Task: estimate the r²SCAN+rVV10 result for Pn-3m Cu2O(110) on Fd-3m CoCr2O4(110).
Answer: work of separation 1.37 J/m² and interface dipole 0.00 eV

Q: What does DFT-r2SCAN give for BiZn2SbO6 (R3)?
A: The rms displacement along one axis at 298 K (Bi) is 0.083 Å, the rms displacement along one axis at 298 K (Zn) is 0.103 Å, the rms displacement along one axis at 298 K (Sb) is 0.068 Å and the rms displacement along one axis at 298 K (O) is 0.097 Å.

Task: estimate the r²SCAN with HSE06 band edges result for the Mo_i defect in Y6MoO12 (R-3) (at the chemical potential limit most favorable to the defect) (remark: further charges may be stable).
Answer: formation energy with Fermi level at valence band top (charge +2) -2.64 eV

Q: What does r²SCAN+rVV10 give for HgZnSe2 (R3m)?
A: The field gradient Vzz (Hg) is -4.41 ×10²¹ V/m², the field gradient's asymmetry (Hg) is 0.00, the quadrupole coupling size (Hg) is 41.3 MHz and the highest NQR line (Hg) is 20.7 MHz.

Task: estimate the r²SCAN with HSE06 band edges result for the V_Sr defect in Ba6SrZr(BO3)6 (R-3) (remark: further charges may be stable).
Answer: unpaired electrons (charge 0) 0.00, unpaired electrons (charge -1) 1 and unpaired electrons (charge -2) 0.00

Q: What does r²SCAN+SOC give for Hf2Mn (Fd-3m)?
A: The magnetic anisotropy constant is -3.98 MJ/m³ and the magnetic anisotropy energy is -1.4 meV per magnetic atom.

Q: What does DFT-r2SCAN give for KAuIn3 (I4mm)?
A: The field gradient Vzz (Au) is -5.69 ×10²¹ V/m² and the field gradient's asymmetry (Au) is 0.00.

Task: estimate the r²SCAN+SOC result for ScTiAu6 (Pmm2).
Answer: orbital moments (spins along a, Sc) 0.005 μB